## magnesium iodate (P2₁)
diffusion Monte Carlo on cohesion (with LDA's fixed nodes, against r2SCAN+rVV10) results
cohesive energy correction ΔE_coh from diffusion quantum Monte Carlo: -0.26 eV per atom

## double perovskite Ba₂ScSbO₆
diffusion Monte Carlo on cohesion (with LDA's fixed nodes, against r2SCAN) results
cohesive energy correction ΔE_coh from diffusion quantum Monte Carlo: -0.08 eV per atom

## potassium tellurate(IV) (P3̄)
diffusion Monte Carlo on cohesion (with LDA's fixed nodes, against r2SCAN) results
cohesive energy correction ΔE_coh from diffusion quantum Monte Carlo: -0.10 eV per atom

## Ca₄SbAsO (P4/nmm)
diffusion Monte Carlo on cohesion (with LDA's fixed nodes, against r2SCAN+rVV10) results
cohesive energy correction ΔE_coh from diffusion quantum Monte Carlo: -0.33 eV per atom